DFT results

## GaN, vacancy on the N sublattice neighboring a P substitutional on N (V_N–P_N), charge +3, Cs symmetry, local vibrational mode: the highest of 3, in a phonon gap
HSE06 at r2SCAN's lattice results
remark: its lab check passed, but had no case like this
wave number within the harmonic approximation: 510 cm^-1

## 2H-MoS2 (P63/mmc), Cl on S's site next to O on S's site, 2H polytype, at the measured lattice, charge +1, C3v symmetry, local vibrational mode: the 3rd highest of 3, mostly of atoms other than the defect's O, in a phonon gap
HSE06 hybrid DFT results
remark: its lab check passed, but had no case like this
wave number within the harmonic approximation: 253 cm^-1

## Ru(0001), with a quarter layer of O in hcp hollows (2×2), band of the bend of CH bonded to two C and Pt (mixed with the C-C stretch of CH bonded to two C and Pt; antisymmetric deformation of CH3 bonded to Pt; the highest in wavenumber of 5 such; one mode per cell) at the reacting site after the step Pt(MeCp)Me3 → C9H15Pt* + H* (Pt(MeCp)Me3 dissociates at a C-H bond of the ring's methyl), 1.0 nm² cell
r2SCAN+rVV10 results
remark: such values missed their lab check in r2SCAN+rVV10; the product may have lower forms
wave number (harmonic): 1441 cm^-1

## o-HfO2 (Pca21), interstitial H atom neighboring a Ti substitutional on Hf (H_i–Ti_Hf), charge -2, C1 symmetry, local vibrational mode: the highest of 3
RPBE at r2SCAN's lattice results
wave number within the harmonic approximation: 1573 cm^-1

## OH-terminated α-cristobalite SiO2(101) with 4.9 single Si-OH groups per nm², band of the antisymmetric C-H stretch of CH3 bonded to N (the lower in wavenumber of 2 such; 7 modes per cell) at the reacting site after the step Mg-O-H* + Hf(NMe2)4 → Mg-O-Hf(NMe2)3* + HNMe2 (earlier: MgCp2 binds at O-H and loses Cp as CpH, then H2O replaces the grafted group's Cp with OH, releasing CpH), 1.6 nm² cell
r2SCAN+rVV10 results
remark: such values missed their lab check in r2SCAN+rVV10; the product may have lower forms
intensity-weighted centroid of the harmonic frequencies: 2984 cm^-1
0→1 transition wavenumber (Morse oscillator estimate): 2851 cm^-1
ν̃_harm with H replaced by ²H: 2210 cm^-1

## amorphous InGaZnO4 with a surface OH density of 6.9 nm⁻², band of the O-H stretch of weakly hydrogen-bonded OH bonded to two Zn (the higher in wavenumber of 2 such; one mode per cell) at the reacting site before the step O-MoO2Cl* + H2O → O-MoO2(OH)* + HCl (earlier: MoO2Cl2 binds at O-H and loses Cl as HCl), 1.2 nm² cell
r2SCAN+rVV10 results
remark: such values missed their lab check in r2SCAN+rVV10; one small patch, and a learned potential made the glass
wave number (harmonic): 3728 cm^-1
ν̃_harm with H replaced by ²H: 2715 cm^-1

## ordered Hf0.5Zr0.5O2 (Pc), N substitutional on O neighboring an Al substitutional on Hf (N_O–Al_Hf), polar orthorhombic phase, Hf and Zr in alternate (001) planes, charge +3, at a 3-fold site of O, C1 symmetry, local vibrational mode: the highest of 2
HSE06 at r2SCAN's lattice results
remark: its lab check passed, but had no case like this
wave number within the harmonic approximation: 1247 cm^-1

## otherwise H-covered Si(001)-2×1, band of the Si-Cl stretch of Cl bonded to Si (2 modes per cell) at the reacting site after the step SiH2Cl2(g) → SiH2Cl* + Cl* (at the two atoms of one dimer (bare Si and bare Si)), 2.4 nm² cell
r2SCAN+rVV10 results
remark: the product may have lower forms
intensity-weighted centroid of the harmonic frequencies: 537 cm^-1
ν̃_harm with H replaced by ²H: 523 cm^-1

## β-Si3N4(0001) functionalized with NH2 at 6.0/nm² and NH at 6.0/nm², band of the N-H stretch of weakly hydrogen-bonded NH bonded to two Si (3 modes per cell) at the reacting site before the step N-H* + HfI4 → N-HfI3* + HI, 1.5 nm² cell
rev-vdW-DF2 results
remark: such values missed their lab check in r2SCAN+rVV10
intensity-weighted centroid of the harmonic frequencies: 3260 cm^-1

## hydroxyl-terminated α-Al2O3(0001) (15.3 μ-OH/nm²), band of the bend of OH bonded to two Al and Ti (mixed with the bend of OH bonded to two Al; the 3rd highest in wavenumber of 4 such; one mode per cell) at the reacting site after the step O-SiMe3* + TiCl4 → O-TiCl3* + SiMe3Cl (earlier: SiMe3(NMe2) binds at O-H and loses NMe2 as HNMe2), 1.4 nm² cell
r2SCAN+rVV10 results
remark: such values missed their lab check in r2SCAN+rVV10; the product may have lower forms
wave number (harmonic): 928 cm^-1

## bare Rh(111), band of the umbrella of CH3 bonded to Al and Rh (one mode per cell) at the reacting site after the step AlMe3 → AlMe2* + Me*, 1.0 nm² cell
rev-vdW-DF2 results
remark: such values missed their lab check in r2SCAN+rVV10; the product may have lower forms
wave number (harmonic): 1172 cm^-1

## monoclinic Ga2O3, Si substitutional on Ga neighboring a Mg substitutional on Ga (Si_Ga–Mg_Ga), charge 0, at a 6-fold site of Ga and a 4-fold site of Ga, C1 symmetry, local vibrational mode: the highest of 4, mainly a stretch of O-Si
RPBE at r2SCAN's lattice results
remark: its lab check passed, but had no case like this
wave number within the harmonic approximation: 915 cm^-1

## AlN(10-10), with one NH2 on each top Al and one H on each top N, band of the torsion of NH2 bonded to Al (mixed with the wag of NH2 bonded to Al; rock of NH2 bonded to Al; one mode per cell) at the reacting site before the step N-H* + MoO2Cl2 → N-MoO2Cl* + HCl, 0.9 nm² cell
r2SCAN+rVV10 results
remark: less sure, as it couples to atoms that were held
wave number (harmonic): 622 cm^-1
ν̃_harm with H replaced by ²H: 481 cm^-1

## CdTe, interstitial H atom neighboring an interstitial H atom (H_i–H_i), charge 0, D2d symmetry, local vibrational mode: the highest of 5, mainly a stretch of H-H
PBEsol at r2SCAN's lattice results
ω_harm (64-site cell, 1 k-point): 3978 cm^-1

## bare Mo(110), band of the symmetric Mo-C stretch of CH bonded to two C and two Mo (mixed with the skeletal bend at CH bonded to two C and two Mo; Mo-C stretch of CH bonded to two C and Mo; one mode per cell) at the reacting site before the step C5H5* + H* → CpH (earlier: CpH dissociates at a bond to H), 1.1 nm² cell
DFT (PBEsol) results
remark: such values missed their lab check in r2SCAN+rVV10
wave number (harmonic): 372 cm^-1

## InP, O substitutional on P neighboring an O substitutional on P (O_P–O_P), charge 0, C2v symmetry, local vibrational mode: the 2nd highest of 5, shared by the defect's O and O
r2SCAN meta-GGA results
wave number within the harmonic approximation: 393 cm^-1
ω_harm (64-site cell, 1 k-point): 393 cm^-1
harmonic mode frequency ω (¹⁸O/¹⁸O defect instead of ¹⁶O/¹⁶O): 372 cm^-1